GGA-PBEsol predicts that a (110)-oriented surface of TiPtGe2 (titanium platinum germanide) (Pmc2_1, #26) (8.9 Å film) has a density of states within about 0.2 eV of the Fermi level of 0.621 states/eV per atom. MS-PBEl gives the Ta-Mo compound TaMo6 (I4/mmm, #139) a density of states within about 0.2 eV of the Fermi level of 0.473 states/eV per atom. HSE predicts that a (110)-oriented surface of V-Ru-Zn compound VRu2Zn (Fm-3m, #225) (8.4 Å film) has a density of states within about 0.2 eV of the Fermi level of 0.432 states/eV per atom. rVV10 predicts that Au8Sb (gold antimonide) (I4/mmm, #139) has a density of states within about 0.2 eV of the Fermi level of 0.329 states/eV per atom. GGA-PBEsol predicts that a (010)-oriented surface of Cu2GeSe2Te (Imm2, #44) (11.9 Å film) has a density of states within about 0.2 eV of the Fermi level of 0.060 states/eV per atom. GGA-PBEsol gives the (010) surface of IrIn2BiO8 (Cmmm) (10.4 Å film) (remark: not the ground state) a density of states within about 0.2 eV of the Fermi level of 0.231 states/eV per atom, a spin polarisation near the Fermi level of 34.05 % and a largest spin moment on one atom of 0.744 μB. LDA predicts that the (11-20) surface of VCu2 (P6/mmm) (8.3 Å film) has a density of states within about 0.2 eV of the Fermi level of 1.077 states/eV per atom. r²SCAN gives the (100) surface of CaAg2GaS4 (I-42m) (6.8 Å film) a density of states within about 0.2 eV of the Fermi level of 0.549 states/eV per atom. HSE12s predicts that a (11-20)-oriented surface of PtCoGe (platinum cobalt germanide) (P3m1, #156) (6.1 Å film) has a density of states within about 0.2 eV of the Fermi level of 0.340 states/eV per atom, a spin polarisation near the Fermi level of -3.58 % and a largest spin moment on one atom of 2.404 μB. GGA-PBEsol gives a (100)-oriented surface of Ba4LaO5 (barium lanthanum oxide) (I4, #79) (4.3 Å film) a density of states within about 0.2 eV of the Fermi level of 0.274 states/eV per atom. N12 gives the Sc-Pd compound Sc3Pd2 (P4/mmm, #123) a density of states within about 0.2 eV of the Fermi level of 1.121 states/eV per atom. GGA-PBEsol gives the (101) surface of CoPt (I41/amd) (10.0 Å film) a density of states within about 0.2 eV of the Fermi level of 1.403 states/eV per atom, a spin polarisation near the Fermi level of -72.13 % and a largest spin moment on one atom of 2.044 μB. GGA-PBEsol gives a (110)-oriented surface of Co-Pt-Pd compound CoPt2Pd2 (I4/mmm, #139) (3.8 Å film) a density of states within about 0.2 eV of the Fermi level of 1.505 states/eV per atom, a spin polarisation near the Fermi level of -29.37 % and a largest spin moment on one atom of 2.134 μB. r²SCAN gives a (10-11) film of Pt-Ag compound PtAg2 (about 11 Å thick ({511} on the underlying cubic axes), with Au for the outermost Ag) a density of states within about 0.2 eV of the Fermi level of 0.365 states/eV per atom. r²SCAN predicts that Mg2Sc6N (magnesium scandium nitride) (Fm-3m, #225) has a density of states within about 0.2 eV of the Fermi level of 0.802 states/eV per atom. LDA gives the (100) surface of AgSbSe3 (C2/m) (20.4 Å film) a density of states within about 0.2 eV of the Fermi level of 0.552 states/eV per atom. GGA-PBEsol predicts that a (110)-oriented surface of Zr-Ag-In compound Zr2AgIn (P4/mmm, #123) (8.8 Å film) (remark: doubtful) has a density of states within about 0.2 eV of the Fermi level of 1.127 states/eV per atom. GGA-PBEsol gives the (110) surface of WIr2Ga (P4/mmm) (8.0 Å film) a density of states within about 0.2 eV of the Fermi level of 0.705 states/eV per atom. r2SCAN+rVV10 predicts that the Y-Ni-In compound YNiIn (P-62m, #189) (remark: doubtful) has a density of states within about 0.2 eV of the Fermi level of 0.709 states/eV per atom. SCAN+rVV10 predicts that a (100)-oriented surface of Hf-Sn compound Hf8Sn (I4/mmm, #139) (9.5 Å film) (remark: doubtful) has a density of states within about 0.2 eV of the Fermi level of 1.151 states/eV per atom. HISS predicts that In2Ga3N3As2 (Cm, #8) has a density of states within about 0.2 eV of the Fermi level of 0.033 states/eV per atom. SCAN+rVV10 gives a (110)-oriented surface of Hf-Zr-Au-Ag compound HfZrAuAg (P4mm, #99) (7.3 Å film) a density of states within about 0.2 eV of the Fermi level of 0.774 states/eV per atom. HSE predicts that a (10-11)-oriented surface of Sr4S3 (strontium sulfide) (R-3m, #166) (10.9 Å film) has a density of states within about 0.2 eV of the Fermi level of 0.226 states/eV per atom. v2-sregTM gives a (100)-oriented surface of CaMnIrGe2 (calcium manganese iridium germanide) (I-4m2, #119) (4.0 Å film) a density of states within about 0.2 eV of the Fermi level of 0.644 states/eV per atom, a spin polarisation near the Fermi level of 1.02 % and a largest spin moment on one atom of 3.753 μB.